Calculated properties

Compound  System  Functional  Remark  Result
bare W(110)  reaction HfCl4 → HfCl3* + Cl* at a full inhibitor layer of hexanethiol (bound by HexSH → C6H13S* + ½ H2; 6.1 per nm²), less one molecule per cell,, 1.48 nm² cell, gas at 10 Pa  transition-state theory on r2SCAN+rVV10  not checked against measurements; from a constrained structure, not a true saddle; the inhibitors move aside, over an unknown barrier; the reference layer relaxed to a lower form; the top may be a constrained point on the way into the layer; the top of the way in, as none of the reaction's own was located; with estimated vibrations  log10 of the frequency factor for reaction of the adsorbed molecule in s⁻¹ at 250 °C 11.6
amorphous HfO2 with 6.7 OH/nm²  reaction [C5H7O2]* + Hf(MeCp)2Me2 → Me* + [C5H7O2]Hf(MeCp)2Me* (Hf(MeCp)2Me2 = dimethylbis(methylcyclopentadienyl)hafnium) at a full inhibitor layer of acetylacetone (enol) (bound by Hacac + OH* → C5H7O2* + H2O; 3.3 per nm²), less one molecule per cell,, 1.19 nm² cell  rev-vdW-DF2//r2SCAN+rVV10  not checked against measurements; an unconfirmed saddle; one patch of a glass that a learned potential made  transition-state energy relative to the separated reactants 1.51 eV; activation energy E_a referenced to the adsorbed state 2.14 eV